First-principles data

At the SCAN level, Sb on the Pb site in laurionite-type HPbOI (12.5% Sb) shows a cell spin magnetic moment of 1 Bohr magnetons and a largest atomic spin magnetic moment of 0.343 Bohr magnetons.
At the vdW-DF-C09 level, a (10-11) slab of PdIr$_2$Y$_4$ [R-3m] (8.2 Å film) (remark: doubtful: it includes the strain energy of another functional's geometry) shows a surface energy of 1.77 J/m2.